BEEF-vdW on rev-vdW-DF2 geometries gives an ordered monolayer of the amine C6H7N (R-NH2 → RNH2*, R = phenyl) on (100) face of bare copper (5.26 × 10¹⁴ molecules/cm², 2 per cell) (remark: not checked against measurements; not every molecule is bonded to the surface) an energy of reaction per attached molecule starting from the unfunctionalised substrate and the gas (negative if downhill) of -0.56 eV.
rev-vdW-DF2 gives an ordered monolayer of the alcohol C18H38O (R-OH → RO* + H*, R = octadecyl, H* on a surface anion) on bare rutile TiO2(110) (3.49 molecules per nm², 2 per cell) (remark: not checked against measurements; sensitive to the slab's thickness; protons moved, so the layer isn't quite the equation's product) an energy of reaction per attached molecule starting from the unfunctionalised substrate and the gas (negative if downhill) of -2.65 eV and an areal reaction energy ΔE/A (uncoated surface and gas as reference, ΔE < 0 favorable) of -9.3 eV/nm².
BEEF-vdW on rev-vdW-DF2 geometries predicts that an ordered monolayer of the carboxylic acid C7HF5O2 (R-COOH → RCOO* + H*, R = pentafluorophenyl, H* on a surface anion) on bare (001)-oriented monoclinic HfO2 surface (2.53 × 10¹⁴ molecules/cm², 2 per cell) (remark: not checked against measurements; the surface may rebuild to a lower form; includes a rearrangement of the surface) has an energy of reaction per attached molecule starting from the unfunctionalised substrate and the gas (negative if downhill) of -2.46 eV.
optB88-vdW on rev-vdW-DF2 geometries predicts that an ordered monolayer of the thiol C6H6S (R-SH → RS* + ½ H2, R = phenyl) on bare Al(111) (4.84 molecules per nm², 2 per cell) (remark: not checked against measurements; a thicker slab binds a little more weakly) has an energy of reaction per attached molecule starting from the unfunctionalised substrate and the gas (negative if downhill) of -1.45 eV.
BEEF-vdW on rev-vdW-DF2 geometries gives an ordered monolayer of the phosphonic acid C11H25O3P (R-PO(OH)2 → RPO3H* + ½ H2, R = undecyl) on (111) face of bare gold (4.58 × 10¹⁴ molecules/cm², 1 per cell) (remark: not checked against measurements; without the herringbone reconstruction) an energy of reaction per attached molecule starting from the unfunctionalised substrate and the gas (negative if downhill) of -0.64 eV and a bare-substrate work function of 5.34 eV.
BEEF-vdW on rev-vdW-DF2 geometries predicts that an ordered monolayer of the thiol C6H5F9S (R-SH → RS* + H*, R = 1H,1H,2H,2H-perfluorohexyl, H* on a surface anion) on clean wurtzite ZnO(10-10) slab (1.99 × 10¹⁴ molecules/cm², 1 per cell) (remark: not checked against measurements) has an energy of reaction per attached molecule starting from the unfunctionalised substrate and the gas (negative if downhill) of -2.27 eV.
r²SCAN+rVV10 on rev-vdW-DF2 geometries gives an ordered monolayer of the alkyne C20H38 (R-C≡CH → RCC* + ½ H2, R = octadecyl) on (111) face of bare rhodium (4.6 × 10¹⁴ molecules/cm², 2 per cell) (remark: not checked against measurements) an energy of reaction per attached molecule starting from the unfunctionalised substrate and the gas (negative if downhill) of -3.73 eV and a bare-substrate work function of 5.25 eV.
rev-vdW-DF2 gives an ordered monolayer of the carboxylic acid C19H38O2 (R-COOH → RCOO* + H*, R = octadecyl, H* on a surface anion) on bare RuO2(110) surface (2.55 × 10¹⁴ molecules/cm², 1 per cell) (remark: not checked against measurements; r2SCAN+rVV10's magnetism here may be an artefact; without spin, though the layer may be magnetic) an energy of reaction per attached molecule starting from the unfunctionalised substrate and the gas (negative if downhill) of -4.06 eV and an areal reaction energy ΔE/A (uncoated surface and gas as reference, ΔE < 0 favorable) of -10.4 eV/nm².
BEEF-vdW on rev-vdW-DF2 geometries gives an ordered monolayer of the amine C10H6F17N (R-NH2 → RNH2*, R = 1H,1H,2H,2H-perfluorodecyl) on (0001) face of bare rhenium (2.54 × 10¹⁴ molecules/cm², 1 per cell) (remark: not checked against measurements) an energy of reaction per attached molecule starting from the unfunctionalised substrate and the gas (negative if downhill) of -1.66 eV and a bare-substrate work function of 5.22 eV.
optB88-vdW on rev-vdW-DF2 geometries predicts that an ordered monolayer of the amine C10H6F17N (R-NH2 → RNH2*, R = 1H,1H,2H,2H-perfluorodecyl) on bare NiAl(110) surface (2.89 × 10¹⁴ molecules/cm², 1 per cell) (remark: not checked against measurements) has an energy of reaction per attached molecule starting from the unfunctionalised substrate and the gas (negative if downhill) of -2.09 eV.
BEEF-vdW on rev-vdW-DF2 geometries predicts that an ordered monolayer of the phosphonic acid C18H39O3P (R-PO(OH)2 → RPO3H* + ½ H2, R = octadecyl) on (111) face of bare iridium (4.49 × 10¹⁴ molecules/cm², 2 per cell) (remark: not checked against measurements; a thicker slab probably binds a little more strongly; a proton has passed between the heads, so the equation gives their average form) has an energy of reaction per attached molecule starting from the unfunctionalised substrate and the gas (negative if downhill) of -1.89 eV.
optB88-vdW on rev-vdW-DF2 geometries gives an ordered monolayer of the alkene C8H8 (Si-H* + R-CH=CH2 → Si-CH2CH2R*, R = phenyl) on Si(110), with one H on each top Si atom (4.79 molecules per nm², 2 per cell) (remark: not checked against measurements) an energy of reaction per attached molecule starting from the unfunctionalised substrate and the gas (negative if downhill) of -1.73 eV.